Calculated properties

compound, symmetry, method, theoretical band gap [eV]
CaZrP2O8, #12, rMS-RPBEl, 4.2